Computed values

Task: estimate the r2SCAN result for Sc6Sb5Te (C2/m).
Answer: heat of formation -1.19 eV per atom

Q: What does HSE06 give for a (110) surface slab of Ca2YZn3 (thickness of about 8 Å, with substitution of the outermost Ca by Mg)?
A: The DOS near EF (about ±0.2 eV) is 0.504 states/eV per atom.

Q: What does PBEsol give for I on the Te site (ITe) (site 2 of 2) in Pb4SnSe2Te3 (C2/m, No. 12) (on 1 of 9 sublattice sites)?
A: The substitutional energy is -0.15 eV.

Q: What does r2SCAN give for ScFe4Si2 (001) (P4_2/mnm, No. 136) (film thickness 7.4 Å)?
A: The computed band gap is 0.00 eV.

Task: estimate the HSE06 result for ordered Ge0.125Si0.875 (Pmn2_1, No. 31).
Answer: computed largest energy gap near the Fermi level 1.087 eV and computed HOMO-LUMO gap 1.087 eV

Q: What does r2SCAN+D3(BJ) give for ordered HfBr2.5I0.5 (Amm2, No. 38)?
A: The V/N is 32.2 Å³ per atom.

Task: estimate the PET-OMAD-S (machine-learned potential) result for Pb substituting for Mo in A15 Mo3Al (Pm-3n) (1 in 24).
Answer: substitutional energy 3.44 eV

Q: What does vdW-DF-cx give for Heusler ScAu2Al (110) (film thickness 6.9 Å)?
A: The work function is 3.84 eV.